Calculated properties

C<sub>12</sub>H<sub>12</sub>CdCl<sub>2</sub>N<sub>2</sub>O<sub>2</sub> (#2) | r2SCAN+rVV10 | electrons per atom (filled shells, N 2p) 3.7 | band centre from the valence band top (filled shells, N 2p) -3.38 eV | electrons per atom (filled shells, H 1s) 0.7 | band centre from the valence band top (filled shells, H 1s) -5.44 eV | electrons per atom (filled shells, Cd 4d) 10 | band centre from the valence band top (filled shells, Cd 4d) -6.54 eV
KUBr<sub>6</sub> (#9) | DFT-HSE06 | computed band gap 2.91 eV
Au4Ga (Cmmm) | DFT-r2SCAN | nearest neighbours (Au–Ga) 2.63 Å
La7C3I10 (P-1) | r2SCAN+rVV10 | nearest neighbours (C–C) 1.40 Å | nearest neighbours (La–C) 2.34 Å | nearest neighbours (La–I) 3.17 Å
CuAu2Ga2 (Cmc21) | DFT-r2SCAN | permittivity at 633 nm (ε1) -12 | permittivity at 633 nm (ε2) 23
antiperovskite PdCu<sub>3</sub>N | DFT-r2SCAN | reflectance (450 nm) 50 % | reflectance (550 nm) 49 % | reflectance (633 nm) 46 % | reflectance (650 nm) 45 %
Y<sub>6</sub>GeS<sub>4</sub> (#63) | DFT-r2SCAN | volume 22.8 Å³/atom
Tb<sub>2</sub>O(SeO<sub>3</sub>)<sub>2</sub> (#138) | DFT-HSE06 (remark: 4f levels left out) | computed band gap 4.63 eV
Sr<sub>6</sub>PdPt<sub>2</sub> (#162) | DFT-r2SCAN | bulk modulus 29 GPa
La<sub>2</sub>Ni<sub>3</sub>IrSb<sub>4</sub> (#115) | DFT-r2SCAN | mean Bader charge (La) 1.56 e | mean Bader charge (Ni) -0.38 e | mean Bader charge (Ir) -1.17 e | mean Bader charge (Sb) -0.20 e
Mn<sub>2</sub>Zr<sub>3</sub>S<sub>8</sub> (#12) | DFT-r2SCAN | energy of formation -1.55 eV/atom
Hg<sub>5</sub>TeSe<sub>4</sub> (#156) | r2SCAN+rVV10 | shear modulus 11.7 GPa | Young's modulus 32.5 GPa | Poisson ratio 0.39 | density 7.97 g/cm³ | hydrostatic bulk modulus 49.9 GPa | universal anisotropy index 0.46
MnCoSb (#129) | DFT-r2SCAN | absorption of a small sphere in water (400 to 700 nm) 15 μm²/μm³ | absorption of a small sphere in water (700 to 1350 nm) 8.3 μm²/μm³
La<sub>3</sub>Rh<sub>7</sub>Sb<sub>4</sub> (#12) | DFT-r2SCAN | electrons per atom (filled shells, Sb 5s) 1.5 | band centre from the Fermi level (filled shells, Sb 5s) -10.27 eV | electrons per atom (filled shells, Sb 5p) 3.3 | band centre from the Fermi level (filled shells, Sb 5p) -3.89 eV
NiCu<sub>3</sub>Ga (#63) | DFT-r2SCAN | plasma frequency 5.94 eV | rms Fermi velocity 6.68 ×10⁵ m/s | resistivity times mean free path 9.62 ×10⁻¹⁶ Ω m² | lowest plasma frequency 5.26 eV | highest plasma frequency 6.51 eV | resistivity times mean free path along best axis 7.86 ×10⁻¹⁶ Ω m²
GaTh<sub>5</sub>Se<sub>4</sub> (#87) | r2SCAN+rVV10 | resistivity times mean free path along worst axis 24.5 ×10⁻¹⁶ Ω m²
BaPd2In5 (Immm) | DFT-r2SCAN | energy of formation -0.59 eV/atom
RbTiVS<sub>4</sub> (#8) | r2SCAN shifted to the HSE06 gap | refractive index at 589 nm (at 3° from c) 2.46 | refractive index at 589 nm (along b) 1.95 | refractive index at 589 nm (nearly perpendicular to the bc plane) 2.51
Ta<sub>2</sub>Fe<sub>3</sub>Si (#194) | DFT-r2SCAN | mean interband ε2 from 800 to 2500 nm 54
Nb<sub>2</sub>S<sub>2</sub>IBr (#44) | r2SCAN+rVV10 shifted to the HSE06 gap | refractive index at 589 nm (along a) 4.57 | refractive index at 589 nm (along b) 2.88 | refractive index at 589 nm (along c) 2.90
La<sub>5</sub>Ag<sub>4</sub>Zn (#123) | DFT-r2SCAN | resistivity times mean free path along worst axis 22.8 ×10⁻¹⁶ Ω m²
Y<sub>4</sub>Mg<sub>3</sub>Ni<sub>2</sub> (#10) | DFT-r2SCAN | elastic constant (C46) 0.3 GPa
Y<sub>4</sub>AgGa<sub>12</sub> (#229) | DFT-r2SCAN | absorption of a small sphere in water (400 to 700 nm) 11 μm²/μm³ | absorption of a small sphere in water (700 to 1350 nm) 3.1 μm²/μm³
MgWNi<sub>6</sub> (#123) | DFT-r2SCAN | interband ε2 (3 eV) 19 | interband ε2 (5 eV) 6.8